When the (10-10) surface of SnAgLu (space group P6<sub>3</sub>mc, no. 186) (film thickness 8.0 Å) is calculated with HISS (remark: doubtful: it includes the strain energy of another functional's geometry), the surface energy per unit area is 1.34 J/m². When the (001) surface of SnCr<sub>4</sub>S<sub>8</sub> (space group F-43m, no. 216) (film thickness 10.0 Å) is calculated with DFT-LDA (remark: doubtful: it includes the strain energy of another functional's geometry), the surface energy per unit area is 0.50 J/m². We ran HSE06 hybrid DFT on the (0001) surface of AlCu<sub>2</sub>Ni<sub>3</sub> (space group P-3m1, no. 164) (film thickness 18.5 Å) (remark: doubtful: it includes the strain energy of another functional's geometry) and found that its surface energy per unit area is 2.02 J/m². We ran rigid-ion Morse (force field) on the (10-11) surface of ilmenite-type TiZnO<sub>3</sub> (film thickness 8.4 Å) and found that its surface energy per unit area is 1.67 J/m². We ran MACE-MPA-0 (machine-learned potential) on the (110) surface of In<sub>2</sub>ZnZr<sub>3</sub> (space group P4/mmm, no. 123) (film thickness 6.5 Å) and found that its surface energy per unit area is 1.34 J/m². When the (001) surface of Zn2WO4 (space group C2/c) (4.3 Å film) is calculated with PET-MAD-S 1.6 (machine-learned potential) (remark: doubtful: the cells may differ in a second way, such as a distortion that only some of them made, so their differences needn't come from the stated change), the surface energy per unit area is 0.84 J/m². When the (11-20) surface of BaBi2O6 (space group P-31m) (11.2 Å film) is calculated with r2SCAN+D4, the surface energy per unit area is 1.04 J/m². We ran MEAM (force field) on the (100) surface of Co<sub>8</sub>Fe (space group I4/mmm, no. 139) (film thickness 3.7 Å) and found that its surface energy per unit area is 2.22 J/m². When the (100) surface of ordered Cd<sub>0.5</sub>Zn<sub>0.5</sub>S<sub>0.5</sub>Se<sub>0.5</sub> (space group Pmn2<sub>1</sub>, no. 31) (film thickness 4.0 Å) is calculated with PET-OMat-S (machine-learned potential), the surface energy per unit area is 0.24 J/m². We ran r2SCAN+D3(BJ) on the (11-20) surface of Cd2ZnS2Te (space group P3m1) (10.4 Å film) and found that its surface energy per unit area is 0.31 J/m². When the (010) surface of InNbO4 (space group P2/c) (17.4 Å film) is calculated with DFT (PBEsol), the surface energy per unit area is 0.79 J/m². We ran DFT (PBEsol) on the (11-20) surface of Ga<sub>2</sub>Ce (space group P6/mmm, no. 191) (film thickness 8.4 Å) and found that its surface energy per unit area is 1.43 J/m².